{"compound": "Li2AgF3", "space_group": "P-3m1", "system": "at 3 GPa", "method": "LDA", "lowest photon energy hν with α ≥ 10 μm⁻¹ [eV]": 3.709, "reflectivity at 589 nm [%]": 9.796, "n(589 nm)": 1.911, "extinction coefficient at 589 nm": 0.000, "n(193 nm)": 1.343, "extinction coefficient at 193 nm": 0.568}